Simulation summary

Within r²SCAN+rVV10, P in Pm is found to have a monolayer electron affinity of 3.91 eV, a vertical distance between the top and bottom atoms of a layer of 3.45 Å, a bulk interlayer spacing of 7.29 Å and a shortest interlayer contact distance d<sub>min</sub> of 3.84 Å.
Within HSE06 hybrid DFT, a defect pair of an O dopant on a P site and a Cd dopant on an In site (OP–CdIn) in indium phosphide (InP) is found to have a net spin moment at charge 0 of 0 μ_B.
Migration of the K interstitial in zirconium oxide (ZrO<sub>2</sub>) (monoclinic, q=+1) was studied in RPA+ on HSE06's orbitals (remark: this method missed its lab check), where its E<sub>m</sub> along [0 1 0] equals 2.17 eV.
Within r2SCAN meta-GGA, the (010) surface of SrPtAl2 in Cmcm (ending in Sr over 2 Al) is found to have a surface energy per unit area of 0.8 J/m².